With DFT-r2SCAN, we obtain for a NaCu6O8(111) slab in Fm-3m a specific surface energy of 0.72 J m-2. With vdW-DF-cx, we obtain for a 4Hc-tantalum diselenide(0001) slab in P63mc a specific surface energy of 0.21 J m-2. Calculations on a Ni5GeP(101) slab in P4/mmm (no spin) with DFT-r2SCAN yield a specific surface energy of 1.87 J m-2. Calculations on a LuSb15Br48(111) slab in Cm with r2SCAN+rVV10 yield a specific surface energy of 0.17 J m-2. With DFT-r2SCAN, we obtain for a Ca2RhZn3(11-23) slab in R-3m a specific surface energy of 0.88 J m-2. With DFT-PBEsol, we obtain for a pyrochlore La2Ir2O7(331) slab a specific surface energy of 1.17 J m-2. Calculations on a KBi2CuS4(100) slab in Cmc21 with DFT-r2SCAN yield a specific surface energy of 0.35 J m-2. With r2SCAN+rVV10, we obtain for a HgZn3S4(230) slab in Pmn21 a specific surface energy of 0.54 J m-2. Calculations on a MoGa2(10-10) slab in P6222 with DFT-r2SCAN (remark: perhaps lowered by a distortion) yield a specific surface energy of 1.30 J m-2. Calculations on a Zr2InC MAX phase(20-21) slab with DFT-r2SCAN yield a specific surface energy of 1.84 J m-2. Calculations on the (112) surface of LaPd2Sb2 in P4/nmm with r2SCAN+rVV10 yield a specific surface energy of 0.96 J m-2. Calculations on the (100) surface of Mn2Fe5Al in P4/mmm with DFT-r2SCAN yield a specific surface energy of 2.27 J m-2. Calculations on a monoclinic Sr2CaWO6(111) slab with DFT-r2SCAN yield a specific surface energy of 1.16 J m-2. With DFT-PBEsol, we obtain for a MoZn7(111) slab in Fm-3m a specific surface energy of 1.32 J m-2. Calculations on an Ag13Ga5(10-3) slab in Pm with DFT-r2SCAN yield a specific surface energy of 0.95 J m-2. With r2SCAN+rVV10, we obtain for an AlTi7N8(100) slab in Fm-3m a specific surface energy of 1.79 J m-2. Calculations on the (101) surface of PrRhSi2 in Cmcm with DFT-r2SCAN yield a specific surface energy of 1.40 J m-2. With DFT-r2SCAN, we obtain for the (111) surface of Ca32Ti7TaN32 in P1 a specific surface energy of 1.16 J m-2. With r2SCAN+U, we obtain for a CaTiMo(PO4)3(01-12) slab in R3c a specific surface energy of 0.86 J m-2. Calculations on a TiIn(110) slab in P4/mmm with DFT-r2SCAN yield a specific surface energy of 1.26 J m-2. With DFT-r2SCAN, we obtain for a ScTi2PtN(100) slab in I4/mcm a specific surface energy of 2.10 J m-2. Calculations on the (120) surface of TlCu7Ga8O16 in P1 with DFT-r2SCAN (remark: perhaps lowered by a distortion) yield a specific surface energy of 0.70 J m-2. Calculations on a NaCa8SmTi10Si10O50(01-2) slab in P1 with DFT-r2SCAN yield a specific surface energy of 1.42 J m-2. Calculations on an In8Tc(PF6)7F6(11-1) slab in P1 with DFT-r2SCAN (remark: perhaps lowered by a distortion) yield a specific surface energy of 0.13 J m-2. With r2SCAN+rVV10, we obtain for a LiCeCuTe4(001) slab in P4/nmm a specific surface energy of 0.16 J m-2. With DFT-r2SCAN, we obtain for a TiCoB3(131) slab in Cmcm (no spin) a specific surface energy of 2.89 J m-2. With DFT (LDA), we obtain for a LiRu3Al4(001) slab in Pmmm a specific surface energy of 1.96 J m-2. With DFT-r2SCAN, we obtain for a gadolinium dioxymonocyanamide(01-11) slab in P-3m1 a specific surface energy of 0.71 J m-2. Calculations on a Mg4Hg11NiS16(001) slab in Fmm2 with r2SCAN+rVV10 yield a specific surface energy of 0.52 J m-2. Calculations on a LaPd2In(10-12) slab in P63/mmc with DFT-r2SCAN yield a specific surface energy of 1.04 J m-2. With DFT-r2SCAN, we obtain for the (11-21) surface of Hf3Ru3SnAs2 in P-62m a specific surface energy of 1.69 J m-2. With DFT-r2SCAN, we obtain for the (201) surface of Sc2Hf3N5 in C2/m a specific surface energy of 1.95 J m-2.